Computed values

monoclinic cerium phosphate was studied in vdW-DF-cx, where its total magnetic moment per atom equals 0.17 μ_B/atom.